compound	symmetry	theory	result
As2 Se2 Te1	#8	HSE06	calculated direct band gap 1.28 eV
Na2 Se4 Tl1 V1	#121	HSE06	calculated direct band gap 1.63 eV
TiNF	Pbcm	HSE06	calculated direct band gap 2.41 eV; D_calc 4.30 g cm⁻³
CsNa2CuO2	I4/mmm	HSE06	calculated direct band gap 3.84 eV